First-principles data

| Compound | Symmetry | Theory | Inserted K per f.u. |
|---|---|---|---|
| VMoF6 | Fm-3m | the filling of voids (a learned potential's choice of filling) | 1 |